DFT results

- quadruple perovskite NdCu3Fe4O12: r2SCAN+U bulk modulus divided by modulus of rigidity 2.01, longitudinal acoustic velocity 7.53 km s⁻¹, transverse wave speed cT 4.12 km s⁻¹, mean sound speed 4.59 km s⁻¹, θ_Debye 632 K, lower limit of lattice thermal conductivity 1.9 W m-1 K-1